Relaxed structures from a DFT study of one HF molecule in amorphous SiO2 of ordinary density, built by bond switching

They can include metastable forms, forms that only their symmetry keeps from distorting, and reference structures, such as a clean host or a free molecule. Many lattices were held, and may come from another functional. Learned potentials proposed many of the starting structures, and made any amorphous part.

A cell of the film with one added HF (1 F, 1 H, 72 O and 36 Si atoms), relaxed in r2SCAN+rVV10:
110
Lattice="11.4736 -0.0579 0.1384 -0.0578 11.8644 0.1829 0.1383 0.1832 11.6445" pbc="T T T"
O 4.301 7.284 0.311
O 6.021 10.283 0.282
O 9.349 9.711 0.516
Si 4.935 3.14 0.698
O 9.484 4.345 0.744
O 6.512 2.832 0.754
Si 0.626 1.066 0.896
O 11.323 2.413 0.907
O 11.035 11.626 0.998
O 8.808 1.807 1.088
F 7.42 7.405 1.191
O 4.781 4.619 1.357
Si 9.914 2.953 1.464
O 4.098 2.069 1.588
O 2.16 8.288 1.596
Si 3.713 7.861 1.683
Si 10.238 10.391 1.665
H 7.131 6.882 1.929
Si 5.708 10.213 1.859
O 4.526 9.168 2.14
O 11.267 9.273 2.213
O 1.273 0.883 2.348
O 5.305 11.697 2.313
Si 1.204 8.945 2.732
Si 4.607 1.08 2.775
Si 4.86 5.388 2.785
O 3.877 6.658 2.77
O 6.942 9.732 2.76
O 9.278 10.891 2.886
O 10.138 3.228 3.026
O 6.38 5.976 3.153
O 1.904 10.283 3.317
O 3.408 0.563 3.723
O 5.654 1.919 3.671
O 8.92 5.438 3.721
Si 8.178 10.02 3.717
Si 1.858 11.853 3.707
O 1.036 7.825 3.88
O 4.498 4.33 3.967
Si 10.128 4.417 4.102
O 11.482 5.307 4.171
O 8.884 8.613 4.157
Si 7.43 5.457 4.313
Si 5.528 3.231 4.594
O 6.979 3.94 4.648
Si 0.42 6.705 4.85
O 1.053 0.183 4.87
O 7.682 10.691 5.129
O 10.84 9.928 5.279
O 9.872 3.673 5.504
Si 9.819 8.673 5.491
O 10.006 0.549 5.661
O 7.442 6.287 5.711
O 10.569 7.273 5.709
O 1.439 6.331 6.028
Si 11.2 11.363 5.96
O 5.067 2.777 6.065
O 7.446 1.751 6.359
Si 8.863 1.022 6.734
Si 7.795 10.223 6.706
O 5.344 0.269 6.829
O 8.882 9.026 6.768
Si 5.935 1.757 6.975
Si 9.807 3.657 7.109
Si 7.481 5.78 7.263
O 3.657 6.329 7.333
O 6.382 9.779 7.343
O 0.121 11.09 7.345
O 8.605 4.647 7.542
Si 2.075 6.652 7.466
O 6.027 5.164 7.591
O 8.336 11.487 7.585
O 9.567 2.145 7.662
O 11.25 4.1 7.654
O 3.813 10.158 7.736
O 1.964 8.224 7.833
Si 5.266 10.813 7.935
Si 4.594 5.421 8.272
O 7.764 7.008 8.25
O 5.746 2.202 8.537
O 3.858 4.011 8.468
O 1.388 5.79 8.666
Si 2.83 9.297 8.682
Si 0.404 11.1 8.929
Si 0.387 4.545 8.96
O 0.641 0.792 9.142
O 3.196 1.63 9.188
Si 4.388 2.724 9.275
O 1.754 10.301 9.345
O 5.606 11.213 9.476
O 1.175 3.309 9.646
O 4.742 6.108 9.726
Si 1.707 1.785 9.824
Si 7.849 7.268 9.848
O 3.815 8.588 9.751
O 10.653 10.353 9.835
O 10.585 4.914 10.004
O 9.104 8.23 10.148
O 8.057 10.591 10.095
O 6.437 7.965 10.272
Si 4.873 7.56 10.419
O 8.476 3.234 10.466
O 8.139 5.842 10.568
Si 9.351 9.766 10.561
Si 6.724 11.276 10.651
O 4.618 3.187 10.805
Si 9.207 4.664 10.817
O 7.181 0.923 10.915
O 1.872 1.331 11.373
Si 7.81 2.242 11.587

A cell of the film with one added HF (1 F, 1 H, 72 O and 36 Si atoms), relaxed in r2SCAN+rVV10:
110
Lattice="11.4736 -0.0579 0.1384 -0.0578 11.8644 0.1829 0.1383 0.1832 11.6445" pbc="T T T"
O 4.27 7.222 0.302
O 6.014 10.313 0.28
O 9.325 9.655 0.497
Si 4.93 3.122 0.721
O 6.517 2.867 0.787
O 9.52 4.327 0.751
Si 0.607 1.016 0.889
O 11.326 2.375 0.911
O 10.988 11.595 1.003
O 8.803 1.796 1.065
O 4.723 4.597 1.383
Si 9.92 2.923 1.464
O 4.121 2.004 1.58
O 2.119 8.232 1.58
Si 3.68 7.846 1.651
Si 10.199 10.348 1.655
Si 5.698 10.189 1.853
O 4.468 9.181 2.061
O 11.232 9.235 2.2
O 1.271 0.826 2.33
O 5.375 11.661 2.395
Si 1.167 8.898 2.719
O 6.923 9.58 2.699
Si 4.616 1.042 2.797
Si 4.862 5.38 2.8
O 3.88 6.681 2.797
O 9.213 10.825 2.864
O 10.127 3.177 3.032
O 6.348 5.969 3.173
O 1.879 10.23 3.294
O 3.399 0.504 3.71
O 5.622 1.921 3.696
O 8.906 5.392 3.711
Si 8.131 9.925 3.689
Si 1.849 11.796 3.693
O 0.988 7.767 3.851
O 4.46 4.332 3.985
Si 10.102 4.368 4.108
O 8.871 8.543 4.141
O 11.46 5.252 4.186
Si 7.412 5.453 4.296
H 3.846 7.578 4.378
Si 5.498 3.238 4.613
O 6.951 3.94 4.665
O 1.034 0.129 4.849
Si 0.395 6.659 4.849
F 3.832 8.222 5.067
O 7.613 10.605 5.089
O 10.802 9.886 5.266
O 9.843 3.623 5.51
Si 9.791 8.623 5.484
O 9.991 0.513 5.647
O 7.464 6.272 5.707
O 10.553 7.233 5.721
Si 11.179 11.318 5.944
O 1.436 6.298 6.011
O 5.042 2.768 6.081
O 7.429 1.729 6.342
Si 8.84 0.986 6.713
O 8.836 8.976 6.748
Si 7.747 10.173 6.675
O 5.333 0.253 6.821
Si 5.923 1.742 6.972
Si 9.791 3.613 7.115
Si 7.473 5.742 7.248
O 3.656 6.277 7.318
O 0.106 11.037 7.326
Si 2.082 6.619 7.444
O 6.349 9.748 7.353
O 6.022 5.105 7.549
O 8.302 11.443 7.538
O 8.61 4.628 7.555
O 9.538 2.098 7.662
O 11.241 4.04 7.656
O 3.785 10.165 7.748
O 1.971 8.183 7.836
Si 5.244 10.802 7.931
Si 4.603 5.385 8.252
O 7.701 6.963 8.265
O 5.753 2.181 8.538
O 3.861 3.987 8.494
O 1.387 5.752 8.64
Si 2.825 9.267 8.677
Si 0.407 11.08 8.906
Si 0.39 4.511 8.95
O 0.669 0.776 9.079
O 3.213 1.605 9.208
Si 4.402 2.701 9.292
O 1.732 10.252 9.347
O 5.592 11.213 9.471
O 1.178 3.281 9.651
O 4.795 6.099 9.691
O 3.831 8.569 9.743
Si 1.712 1.756 9.813
Si 7.847 7.267 9.842
O 10.643 10.389 9.838
O 10.594 4.9 9.997
O 9.083 8.271 10.071
O 8.054 10.652 10.104
Si 4.878 7.534 10.415
O 6.454 7.945 10.362
O 8.451 3.269 10.471
Si 9.335 9.791 10.534
O 8.193 5.893 10.634
Si 6.704 11.312 10.646
O 4.635 3.167 10.821
Si 9.228 4.671 10.832
O 7.129 0.967 10.911
O 1.841 1.266 11.354
Si 7.79 2.268 11.589

A cell of the film with one added HF (1 F, 1 H, 72 O and 36 Si atoms), relaxed in r2SCAN+rVV10:
110
Lattice="11.4736 -0.0579 0.1384 -0.0578 11.8644 0.1829 0.1383 0.1832 11.6445" pbc="T T T"
O 4.292 7.271 0.298
O 9.39 9.647 0.525
Si 4.969 3.155 0.676
O 6.517 2.743 0.792
O 9.47 4.314 0.845
Si 0.634 1.04 0.891
O 11.334 2.392 0.943
O 11.044 11.607 0.94
O 8.83 1.768 1.123
O 4.912 4.682 1.241
Si 9.928 2.912 1.535
O 4.075 2.178 1.619
Si 3.728 7.865 1.666
O 2.166 8.239 1.666
Si 10.266 10.388 1.657
Si 5.667 10.27 1.793
O 4.54 9.171 2.108
O 5.19 11.738 2.204
O 1.257 0.81 2.345
O 11.307 9.308 2.259
Si 5.029 5.387 2.693
O 3.967 6.635 2.739
O 6.939 9.848 2.666
Si 4.584 1.127 2.756
Si 1.225 8.94 2.8
O 9.295 10.941 2.845
O 10.166 3.16 3.101
O 6.473 6.012 3.127
O 1.976 10.262 3.359
O 3.4 0.613 3.727
O 5.704 1.869 3.651
O 8.992 5.412 3.712
Si 8.161 10.097 3.658
Si 1.873 11.838 3.725
O 4.615 4.292 3.818
H 2.978 6.196 3.8
O 1.045 7.843 3.96
O 0.037 5.311 4.105
O 8.832 8.674 4.068
Si 10.161 4.376 4.159
Si 7.499 5.469 4.276
Si 5.612 3.222 4.528
F 2.466 5.737 4.475
O 7.056 3.936 4.594
O 1.061 0.151 4.884
Si 0.42 6.677 4.898
O 7.663 10.752 5.076
O 10.81 9.919 5.284
Si 9.763 8.664 5.407
O 10.451 7.242 5.537
O 9.881 3.662 5.574
O 10.034 0.545 5.701
O 7.499 6.274 5.695
O 5.113 2.823 6.006
Si 11.209 11.335 5.981
O 7.464 1.751 6.348
O 1.097 6.485 6.336
Si 7.765 10.234 6.642
O 8.809 9.004 6.682
O 5.32 0.312 6.779
Si 8.87 1.015 6.75
Si 5.942 1.789 6.934
Si 9.787 3.65 7.177
Si 7.466 5.774 7.246
O 3.535 6.334 7.313
O 6.338 9.803 7.26
O 0.16 11.057 7.362
O 5.966 5.235 7.503
O 8.544 4.61 7.58
Si 1.983 6.7 7.626
O 8.319 11.466 7.563
O 9.552 2.125 7.71
O 3.791 10.21 7.738
O 11.204 4.118 7.771
Si 5.256 10.855 7.881
O 1.973 8.256 8.057
Si 4.547 5.473 8.218
O 7.75 6.971 8.282
O 5.744 2.236 8.493
O 3.856 4.051 8.478
O 1.387 5.799 8.844
Si 2.871 9.38 8.774
Si 0.43 11.127 8.949
O 0.634 0.83 9.132
Si 0.374 4.556 9.065
O 3.201 1.66 9.183
Si 4.397 2.751 9.253
O 1.805 10.401 9.428
O 5.661 11.256 9.407
O 4.741 6.21 9.646
O 1.177 3.315 9.717
Si 1.716 1.794 9.837
O 3.936 8.741 9.813
O 10.684 10.359 9.849
Si 7.889 7.247 9.867
O 10.59 4.929 10.127
O 9.155 8.208 10.132
O 8.08 10.548 10.103
Si 4.917 7.609 10.422
O 6.505 7.949 10.378
O 8.483 3.245 10.524
Si 9.389 9.744 10.561
Si 6.75 11.278 10.605
O 8.161 5.862 10.671
O 4.668 3.185 10.784
O 7.246 0.904 10.889
Si 9.212 4.662 10.918
O 1.89 1.314 11.378
Si 7.841 2.209 11.616
O 6.111 10.481 11.858
